A Ga atom (bonded to 4 O; 3.15 Å from the defect) at an O vacancy (charge +2; the missing O was bonded to 1 In and 2 Ga; nearest metals Ga at 2.1 Å, Ga at 2.3 Å, In at 2.4 Å, Ga at 3.1 Å and Ga at 3.2 Å) in amorphous InGaO_x (In/Ga = 1/5) was studied in HSE06 on r²SCAN geometries (remark: such values missed their lab check; a learned potential made the glass; includes a lasting rearrangement of the glass), where its C_Q(⁷¹Ga) equals 14.5 MHz.
Within r²SCAN, a Ga atom (bonded to 4 O at 1.82 to 1.92 Å) in amorphous GaZnO_x (Ga/Zn = 5/1) (undefected host, quenched structure no. 4) (remark: such values missed their lab check; a learned potential made the glass) is found to have a C_Q(⁷¹Ga) of 17.8 MHz and a ηQ of 0.72.